First-principles data

Q: What does hybrid DFT (HSE06) give for FrCsRhF5 [Pmmm]?
A: The mean atomic volume is 23.1 A^3/atom.

Q: What does hybrid DFT (HSE06) give for C3 Sc4 [I$\bar{4}$3d]?
A: The calculated bandgap energy is 1.03 eV.

Task: estimate the DFT (r2SCAN) result for Ca2 O7 Sr1 Ti2 [I4/mmm] (lattice parameters set to Ca$_2$SrHf$_2$O$_7$ values) (remark: without LO-TO splitting).
Answer: highest optical phonon frequency at Γ 644 cm^-1

Task: estimate the DFT (PBEsol) result for Al1 Cu1 Ni2 [I4/mmm] (+0.5% isotropic strain within the (001) plane).
Answer: near-Fermi-level density of states (DOS, window half-width ≈ 0.2 eV) 0.319 states/eV per atom and mean Fermi speed 6.834 10⁵ m/s